Calculated properties

| Formula | Case | Functional | Remark | Result |
|---|---|---|---|---|
| anatase titania | Ni_Ti center, Q = +2, S = 1, ~C2 | PBEsol on HSE06 geometries | a lower, rearranged state exists | sum of Ni atomic spin populations 0.24 electrons; sum of O atomic spin populations 1.82 electrons; sum of Ti atomic spin populations -0.06 electrons |
| diamond cubic silicon | Zn_Si–Niᵢ complex, q = 0, S = 1, approx. C3v | PBEsol on HSE06 geometries | the ground state is unsure | sum of Ni atomic spin populations 0.46 electrons; sum of Si atomic spin populations 1.38 electrons; sum of Zn atomic spin populations 0.16 electrons |